First-principles data

With HSE06 on r²SCAN geometries, we obtain for an O atom (bonded to 2 Ga and 1 Zn; 2.95 Å from the defect) at an O vacancy (charge +2; the missing O was bonded to 2 Ga and 1 Zn; nearest metals Ga at 2.3 Å, Zn at 2.6 Å, Ga at 3.0 Å, Ga at 3.4 Å and Zn at 3.4 Å) in amorphous InGaZnO4 (remark: such values missed their lab check; a learned potential made the glass) a ¹⁷O quadrupole coupling constant (C_Q) of 5.90 MHz.
With HSE06 ΔSCF on r²SCAN geometries, we obtain for an O atom (of a hydroxyl; neighbours In at 2.18 Å (which has 6 O), In at 2.22 Å (6 O), In at 2.38 Å (7 O); H at 0.980 Å; 0.98 Å from the defect) at interstitial H (charge +1; as a hydroxyl; nearest metals In at 2.6 Å, In at 2.7 Å, In at 2.7 Å, In at 3.0 Å and Ga at 3.0 Å) in non-crystalline In-Ga oxide of metal composition In:Ga = 1:1 (remark: a learned potential made the glass; includes a lasting rearrangement of the glass; without the cell's charged background, about 0.2 eV higher per unit of positive charge) an O 1s chemical shift in binding energy, referenced to the average of all O sites in the defect-free film of 1.72 eV.
Calculations on the gas-phase dissociative electron attachment e⁻ + Mn(EtCp) → Mn + EtCp⁻ with PBE0-D3(BJ)//ωB97X-D3(BJ) (remark: not checked against measurements) yield a reaction threshold energy from thermochemistry at 0 K of 0.88 eV.
Calculations on gaseous TiCl(NMe2)2 (name: chlorobis(dimethylamido)titanium) with PBE0-D3(BJ)//ωB97X-D3(BJ) (remark: not checked against measurements) yield an ionization energy without geometry relaxation of 6.66 eV, an adiabatic ionization energy (AIE) of 6.51 eV and an EA_v of 0.06 eV.
With ωB97X-D3(BJ), we obtain for the pre-reactive complex in the gas-phase insertion reaction of MoF5 with SiCl2 to give Mo(SiCl2F)F4 (S = 1/2) a molybdenum–fluorine distance for the bond that the reaction cleaves of 2.14 Å, a Mayer bond order of the Mo–F bond broken in the reaction of 0.31, a molybdenum–silicon distance for the bond that the reaction forms of 3.28 Å, a Mayer bond index of the Mo-Si bond that the reaction creates of 0.04, a silicon–fluorine distance for the bond that the reaction forms of 1.78 Å and a Mayer bond index of the Si-F bond that the reaction creates of 0.65.
Calculations on P_O in B1 MgO (spin state with total moment 0 μB for defect charge +3 and 1 μB for defect charge +2) with HISS (remark: it has rearranged away from the named sites; a lower electronic state was found; one charge is never the lowest (negative U); one vibration describes it poorly; such values missed their lab check) yield a Huang–Rhys factor in charge state +3, starting from the geometry of charge state +2 of 73, an effective mode energy in charge state +3, one-dimensional +3/+2 configuration coordinate of 43 meV, a Huang–Rhys factor in charge state +2, starting from the geometry of charge state +3 of 89 and an effective mode energy in charge state +2, one-dimensional +3/+2 configuration coordinate of 32 meV.
With RPBE, we obtain for CrB-type CaSi (space group Cmcm) (remark: not checked against measurements) a Sharvin conductance per unit area through the (001) plane of 0.341 ×10¹⁵ S/m², a Sharvin conductance per unit area through the (100) plane of 0.260 ×10¹⁵ S/m², a Sharvin conductance per unit area through the (010) plane of 0.183 ×10¹⁵ S/m², a Sharvin conductance per unit area through the (110) plane of 0.261 ×10¹⁵ S/m², a Sharvin conductance per unit area through the (101) plane of 0.317 ×10¹⁵ S/m² and a Sharvin conductance per unit area through the (011) plane of 0.327 ×10¹⁵ S/m².
With r²SCAN+rVV10, we obtain for wurtzite GaN with Zr on 12.5% of the cation sites and compensating vacancies on 4.17% of the cation sites (stress-free, one quasi-random Ga40Zr6N48 cell, uniform polarization reversal through the layered hexagonal structure) an average anion displacement relative to the cations of 1.189 Å and an effective charge per anion over the polarisation reversal path of -2.97 e.
With ωB97M-V//ωB97X-D3(BJ), we obtain for the gas-phase dissociation SiEtF3⁻ → SiEtF2 + F⁻ (remark: not checked against measurements; the ion is at best metastable; a dipole-bound anion wouldn't show in this basis) an energy change on dissociation at 0 K of 2.79 eV.
Calculations on an added Cu atom in a-Ti42Si8N50 (relaxation started from the biggest holes in the network, averaged over sites) with r2SCAN (remark: a learned potential made the glass) yield a QB(Cu) at the TS of the lowest-Ea hop of 0.16 e, a V_Bader(Cu) at the lowest-barrier saddle point of 14.2 Å^3, a μ(Cu) at the saddle point, lowest-barrier hop of 0.0 μB and a distance from Cu to its nearest atom at the easiest hop's saddle of 1.95 Å.
With optB88-vdW//rev-vdW-DF2, we obtain for the reaction AlF2I* → AlFI* + F* on Al/Co-terminated CoAl(110) (remark: this method puts whole depositions too far uphill; a pose with a barely broken bond is lower; a bond is so stretched that an adsorbate may be little more than its pieces) a reaction energy with each species adsorbed separately of -0.19 eV.
With ωB97M-V//ωB97X-D3(BJ), we obtain for the gas-phase dissociation CuCl(CO)⁻ → Cu(CO) + Cl⁻ (remark: not checked against measurements) an energy change on dissociation at 0 K of 2.15 eV.
With DD-RSH-CAM, we obtain for N_O in cuprite (Cu2O) (remark: this charge state isn't settled) a d_min(N–Cu), q = +1 of 1.82 Å, a N displacement from the ideal lattice site, charge state +1 of 0.02 Å, a d_min(N–Cu), q = 0 of 1.81 Å, a N displacement from the ideal lattice site, charge state 0 of 0.02 Å, a d_min(N–Cu), q = -1 of 1.81 Å and a N displacement from the ideal lattice site, charge state -1 of 0.01 Å.
With HISS, we obtain for one N atom replacing one O atom in a-In2O3 (O site originally coordinated by four In atoms at 2.12, 2.15, 2.17 and 2.47 Å) (remark: a learned potential made the glass; not checked against measurements, and a related check on crystals missed; a single hole may be bound too weakly; one site in one model; includes a lasting rearrangement of the glass) a (+1/0) CTL below the CBM of 0.44 eV and a (+1/0) CTL above the VBM of 2.52 eV.
Calculations on interstitial O in 4H-SiC (space group P63mc) (4H polytype, charge -2, no free-carrier scattering, 1e20 defects/cm³, averaged over directions) with r²SCAN + T-matrix and Boltzmann transport (remark: this method missed its lab check on dopants that give free carriers; the defect's scattering is probably a little low) yield a κL (300 K, massless defect, IFC perturbation only) of 289 W m⁻¹ K⁻¹.
Calculations on Y-doped wurtzite GaN with Y on 16.7% of cation sites ((0001) film, -1% biaxial strain, one Ga40Y8N48 SQS, lowest-barrier unconstrained switching path found, 48 f.u.) with HSE06 on r²SCAN+rVV10 geometries (remark: not checked against measurements) yield a switching barrier Eb of 90.4 meV per formula unit.
With r²SCAN + T-matrix and Boltzmann transport, we obtain for C_As in ZB InAs (defect charge -1, concentration 1e20 cm⁻³, carrier-phonon scattering not included) (remark: this method missed its lab check on dopants that give free carriers; the host's gap nearly or wholly closes in this functional) a κL (300 K, defect mass perturbation only) of 21.4 W m⁻¹ K⁻¹.
With transition-state theory on r²SCAN+rVV10, we obtain for MoCl5 adsorbed on a full inhibitor layer of trichloro(propyl)silane (bound by Si(nPr)Cl3 → SiC3H7* + 3 Cl*; 1.3 per nm²), less one molecule per cell, on bare W(110) (1.48 nm² cell) (remark: not checked against measurements; the inhibitors move aside, over an unknown barrier; with estimated vibrations) an Arrhenius E_des for intact molecular desorption at 400 °C of 6.65 eV, a base-10 logarithm of the Arrhenius A factor for non-dissociative desorption in s⁻¹ at 400 °C of 18.7, a log10 k_des (k_des in s⁻¹) for desorption of the intact molecule at 250 °C of -45.5, a log10 k_des (k_des in s⁻¹) for desorption of the intact molecule at 400 °C of -31.1 and a log10 k_des (k_des in s⁻¹) for desorption of the intact molecule at 550 °C of -22.1.
Calculations on an O vacancy in the near-interface region of SiO2 on polar-face GaN (2.5 Å into amorphous SiO2 from interface 1 (Ga face, (0001), of GaN), site bonded to 2 Si) with HISS (remark: one site in one model; a lower state of another sort isn't counted; the defect moves or rebonds away from this site; a charge may be bound only by the small cell; the same calculation in HSE06 missed its lab check) yield an effective correlation energy U (negative for negative-U behavior), charge state +1 of -1.64 eV.
With ωB97M-V//ωB97X-D3(BJ), we obtain for the gas-phase dissociative electron attachment e⁻ + Ta(OMe) → Ta⁻ + OCH3 (remark: not checked against measurements; an atom's spin-orbit lowering may be too small) a reaction threshold energy from thermochemistry at 0 K of 4.44 eV.
Calculations on MoOCl4 adsorbed on amorphous SiO2 with 4.1×10¹⁴ OH/cm² (10 Pa gas pressure, 1.45 nm² cell) with transition-state theory on rev-vdW-DF2//r²SCAN+rVV10 (remark: not checked against measurements; one patch of a glass that a learned potential made; the slab has a lower form) yield a lg θeq for molecular adsorption at 250 °C, with no reactions considered of -6.7.
Calculations on an O atom (bonded to 2 In and 1 Ga; 3.54 Å from the defect) at an O vacancy (charge +2; the missing O was bonded to 3 In; nearest metals In at 2.3 Å, In at 2.5 Å, In at 2.6 Å, In at 2.6 Å and Ga at 3.5 Å) in non-crystalline In-Ga oxide of metal composition In:Ga = 3:1 with LAK on r²SCAN geometries (remark: such values missed their lab check; a learned potential made the glass) yield a ¹⁷O quadrupole coupling constant (C_Q) of -2.48 MHz.
With r²SCAN+rVV10, we obtain for tetragonal (P42/nmc) Hf0.25Zr0.75O2 with uncompensated vacancies on 3.12% of the O sites (stress-free, one quasi-random Zr24Hf8O62 cell) (remark: this method missed its lab check) a total energy relative to the ferroelectric orthorhombic phase (Pca21) of 31.3 meV per formula unit.
With r²SCAN on HSE06 geometries, we obtain for the (F_i–Vac_Si) defect complex in diamond cubic Si (space group Fd-3m, #227) (net charge 0, electron spin 1/2, roughly Cs local symmetry) a total spin population on the F atoms of 0.04 electrons and a total spin population on the Si atoms of 0.96 electrons.
Calculations on a single Sn dopant replacing a host atom 1.2 Å under the Rh(110) surface with rev-vdW-DF2 (remark: this method missed its lab check on pure metals) yield an E_sub (Sn replacing Rh, solid α-Sn and solid Rh references) of -1.18 eV.
With r2SCAN, we obtain for the metal stack of fcc Cu(111), 2 atomic planes of hexagonal close-packed Ru(0001), and fcc Cu(111) (bottom-to-top order, 13:12:13 commensurate interface supercell (surface cells per layer), max. strain 1.8%, layer-to-layer twist of close-packed rows 16°, then 16°, top and bottom electrodes aligned) (remark: an idealized interface) a d_interlayer (Ru/top Cu) of 2.29 Å and a separation of the closest Ru–Cu atom pair across the boundary between the Ru and the upper Cu of 2.47 Å.
Calculations on the gas-phase dissociation MeNHNH2 → N2H3 + CH3 (parent molecule: methylhydrazine) with CCSD(T)//ωB97X-D3(BJ) (remark: not checked against measurements) yield a bond strength (BDE, 0 K) of 2.75 eV.
With B3LYP-D4/C-PCM, we obtain for the second transition state in the aqueous oxidation of the Ga-As bond of Ga(OH)2(H2O)-AsH2 (a cluster model of GaAs) by H2O2 (4 further explicit waters, etchant at 1 mol/L, multistep oxidation; at this point: 2 H transfers) a Ga–As_LG distance (LG: leaving group) of 2.481 Å and an absolute value of the imaginary frequency of 672 cm⁻¹.
Calculations on the gas-phase dissociation CoBr(CO)3 → CoBr(CO)2 + CO with ωB97M-V//ωB97X-D3(BJ) (remark: not checked against measurements; a ground state's spin is unsure) yield a bond strength (BDE, 0 K) of 0.83 eV.
Calculations on a 2-atom Pt cluster on bare β-Mo2N(001) (lowest form found, unreacted with the surface) with PBEsol (remark: the same calculation in r2SCAN+rVV10 missed its lab check; rests on an intact structure that is metastable against reacting with the surface; the flat form may be barely stable, or a saddle) yield a −E_form per atom of the adsorbed cluster, relative to isolated adatoms (positive = stable) of -0.80 eV, a binding energy of one atom to the rest of the adsorbed cluster, relative to an isolated adatom (positive if bound) of -1.59 eV and an E_f/atom, referenced to the bulk metal of 0.78 eV.
With r²SCAN+rVV10//rev-vdW-DF2, we obtain for the reaction Mo(C6H6)2* → Mo(cyclo[CCHCHCHCHCH])(C6H6)* + H* on Mo(110) precovered with 11.4 O per nm² (in-plane cell area 1.75 nm²) (remark: this method puts whole depositions too far uphill; includes a transfer of charge that depends on the cell, and is probably overstated; the layer rearranges into a higher form than its reference, and a lower one may exist; the layer has a lower arrangement that the search missed) a reaction energy with each species adsorbed separately of -1.64 eV.
Calculations on an ordered monolayer of the thiol C11H24S (R-SH → RS* + ½ H2, R = undecyl) on adsorbate-free Cu(100) surface (coverage 5.26 molecules nm⁻², 2 per surface cell) with rev-vdW-DF2 (remark: this kind of calculation missed its lab check; without the metal adatoms that real thiolates bind; such changes were mostly too negative) yield a work function shift ΔΦ on coating of -1.58 eV.